alpha-quartz silica (P3221, No. 154), H(i)-Zr(Si) associate, charge 0, spin 1/2, about C1 symmetry, nucleus: H with 1 O at 0.98 Å, part of the defect, 2.86 Å from the atom with the most spin | DD-PBE0 on HSE06 geometries (remark: this charge is never the stable one) | isotropic ¹H hyperfine coupling a: 55.1 MHz | axial ¹H hyperfine coupling b (A∥ = a + 2b): 2.29 MHz | net spin on the atom (in its Voronoi cell): 0.021 electrons
TiN (titanium nitride) (Fm-3m, No. 225), freestanding nanowire (growth direction [110], diameter 0.75 nm), 14 atoms per repeat, as Ti7N7 | RPBE on rescaled r2SCAN geometries (remark: this method missed its lab check on elements' work functions) | work function: 3.69 eV
beta-silicon carbide, P(Si) | DD-RSH-CAM (remark: a further charge may be stable; this method missed its lab check) | highest stable charge: 1 e | lowest stable charge: 0.00 e
Ag (silver) (Fm-3m, No. 225), Zn solute–vacancy exchange jump into a neighboring Ag site, 2.9 Å jump with fractional vector 0, 0.5, 0.5 | PBEsol + a wind-force scattering model (remark: the same calculation in r2SCAN missed its lab check) | electron-wind coefficient K, the wind's effective charge times the resistivity (negative if pushed along the electron flow) (current along the jump): -146 μΩ cm
bare Co(0001) slab, MoO2Cl2 adsorbed on a full inhibitor layer of acetic acid (bound by AcOH → C2H3O2* + ½ H2; 6.8 per nm²), 1.47 nm² cell | r2SCAN+rVV10 (remark: the adsorbed precursor is ionized, so this holds only at about one per cell) | shortest distance from the molecule's Mo to an inhibitor's H: 3.09 Å | height of the precursor's Mo above the undisturbed layer's top heavy atom: 3.0 Å | net Bader charge of the adsorbed molecule: -0.48 e
wurtzite-type GaN with lithium substituted on 2.08% and titanium on 4.17% of the cation sites, stress-free, one quasi-random Ga45Ti2LiN48 cell | r2SCAN+rVV10 (remark: not checked against measurements) | longitudinal sound speed along c at open circuit: 8.01 km/s
*CH3C(CH2)NCHC → *CH3C(CH)NCHC + *H on CoSi2(111) (Si-terminated) | r2SCAN+rVV10//rev-vdW-DF2 (remark: not checked against measurements) | reaction energy (each species adsorbed separately): -0.43 eV
Ru(dmbd)(CO)2 adsorbed on Ru(10-11), dmbd: 2,3-dimethylbutadiene | r2SCAN+rVV10//rev-vdW-DF2 (remark: the same calculation in rev-vdW-DF2 missed its lab check) | formation energy (against Ru(s), CH4(g), H2O(g) and H2(g)): 6.18 eV
loss of one H atom from adsorbed N2H4 to the Cu(111) surface, leaving NH2NH* and H* | rev-vdW-DF2 (remark: not checked against measurements) | reaction energy (each species adsorbed separately): 0.06 eV
Si3N4(0001) (β phase, NH2: 6.0 nm⁻², NH: 6.0 nm⁻²), O atom (in a molecule with no bond to the surface; bonded to H and C; donating an H bond to N) of intact adsorbed acetic acid, coverage 0.67 per nm² | r2SCAN ΔSCF on r2SCAN+rVV10 geometries (remark: not checked against measurements) | core-level O 1s binding-energy shift (relative to O bonded to H and C in gaseous AcOH): -3.36 eV | initial-state part of the O 1s shift (relative to O bonded to H and C in gaseous AcOH): -1.69 eV | final-state (screening) part of the O 1s shift (relative to O bonded to H and C in gaseous AcOH): -1.67 eV
amorphous InGaZnO_x (In/Ga/Zn molar ratio 1/2/1), Ga atom (neighbours O at 1.79, 1.80 and 1.86 Å; nearest metal Ga at 3.03 Å; 2.61 Å from the defect) at an O vacancy holding one H (charge 0; as H on metal; the missing O was bonded to 1 In and 2 Ga; nearest metals Ga at 1.9 Å, In at 2.1 Å, Ga at 2.6 Å, Zn at 2.7 Å and In at 3.3 Å) | LAK on r2SCAN geometries (remark: a learned potential made the glass; this form is never the stable one in HSE06) | net s spin on the atom (in its PAW sphere): 0.030 electrons | net p spin on the atom (in its PAW sphere): 0.052 electrons | net d spin on the atom (in its PAW sphere): 0.012 electrons
InGaZnO4 (IGZO) (P2/m, No. 10), Ag(Ga), Ga and Zn ordered in rows, charge +1, spin 1/2, about Cs symmetry, nucleus: In with 6 O at 2.13 to 2.23 Å, 4.86 Å from the atom with the most spin, mean of 2 alike | HSE06 hybrid DFT | net spin on the atom (in its Voronoi cell): 0.000 electrons